DFT results

orthorhombic cadmium stannate, zirconium substituting for cadmium, site fraction 1/8 by DFT (PBEsol) -> theoretical largest gap near EF 0.493 eV, theoretical energy separation between the highest filled and lowest empty states 0.000 eV
ZrICl (space group C2/m, monoclinic), 2D sheet, 1L by HISS -> EA 3.36 eV
GaAuSe2(101) slab (space group I-42m, tetragonal), 10.3 Å thick film by DFT (PBEsol) -> VBM depth below vacuum 5.81 eV
Al2W3Zr3C4 (space group P3m1, trigonal), tantalum substituting for zirconium (site 2 of 3), site fraction 1/12 by r2SCAN+SOC (remark: doubtful: it includes the strain energy of another functional's geometry) -> substitution energy 0.34 eV
HgAg3 (space group Pm-3m, cubic), gallium substituting for mercury, site fraction 1/8 by DFT (r2SCAN) -> density of states within about 0.4 eV of the Fermi energy 0.264 states/eV per atom
Al4ZnMgO8 (space group R3m, rhombohedral), nitrogen substituting for oxygen (next to 2 Al, 1 Mg and 1 Zn), site fraction 1/16 by DFT (r2SCAN) -> substitution energy 5.56 eV
In5GeS4 (space group I4/m, tetragonal) by DFT (r2SCAN) -> lattice parameter along the a axis 8.943 angstrom, unit cell dimension c 5.605 angstrom, crystallographic density Dx 5.741 g/cm^3, mean distance to the closest neighbouring atom 2.724 angstrom, mean separation ⟨d⟩ between sulfur and its 6 closest neighbors 2.829 angstrom
Bi2SrO4 (space group C2/m, monoclinic), hydrogen substituting for oxygen (site 3 of 4), site fraction 1/16 by DFT (PBEsol) (remark: doubtful: it includes the strain energy of another functional's geometry) -> substitution energy 3.56 eV
Ru3Cr(0001) slab (space group P6_3/mmc, hexagonal), 6.3 Å thick film by DFT (LDA) (remark: doubtful) -> WF 5.15 eV
RhIrMnHf (space group F-43m, cubic) by MACE-MPA-0 (machine-learned potential) -> volume 15.8 Å3/atom
lead diselenide (space group I4/mcm, tetragonal), vanadium substituting for lead, 12.5% V-doped by DFT (PBEsol) (remark: doubtful: the moment doesn't fit the electron count, so bands are partly filled on this k-mesh) -> total spin moment per cell 1.16 Bohr magnetons, maximum spin magnetic moment on a single atom 1.263 Bohr magnetons
Ga2Li2S2TeSe (space group P1, triclinic) by B3LYP+SOC (remark: doubtful: it includes the strain energy of another functional's geometry) -> E_mix (ref. LiGaSTe and LiGaSSe, both Cc) 5.911 meV/atom